Computed values

crystal & space group & case & method & result & lab value \\
\hline
Cr & Pm$\bar{3}$n, no. 223 & substitutional Zr (12-fold site), 1 in 32 & r2SCAN & electronic density of states near the Fermi level (within about 0.4 eV) 0.809 states/eV per atom & - \\
Chevrel-phase Mo$_3$Te$_4$ & - & Br on the Te site (3-fold site), 1 in 16 & LDA & calculated largest gap near E$_F$ 0.795 eV; calculated highest occupied to lowest unoccupied eigenvalue gap 0.000 eV & undoped Mo3Te4 (hR15, R-3): band gap 0 eV (a metal, no gap) \\
ordered CuAl$_{0.75}$Ga$_{0.25}$Te$_2$ & C2, no. 5 & - & PBEsol & volume per atom 26.9 Å^3/atom & - \\
CaWO$_4$ & I4$_1$/a, no. 88 & (101) face, 4.7 Å film & HSE06 & γ$_{surf}$ 0.40 J m⁻² & - \\
PtSSe & Cm, no. 8 & 2D sheet, 1 layer & HSE06+D3 & cleaving energy 0.34 J m⁻² & - \\
ordered Ga$_{0.25}$Al$_{0.75}$P$_{0.25}$As$_{0.75}$ & Amm2, no. 38 & neutral As-on-P antisite defect, 64-atom cell & HSE06 & calculated largest gap near E$_F$ 2.059 eV; calculated highest occupied to lowest unoccupied eigenvalue gap 2.059 eV & - \\
RbLiZnO$_2$ & I$\bar{4}$m2, no. 119 & - & r²SCAN+D3(BJ) & calculated lowest direct bandgap 3.030 eV & - \\
CdHgTe2 & - & (001) film, about 12 Å thick (on the ordered crystal's own axes) & PBEsol & lattice parameter a 4.604 Å; b 11.61 Å; mean nearest-neighbour distance 2.745 Å; geometric thickness (center to center of the outermost atoms) 10.22 Å & - \\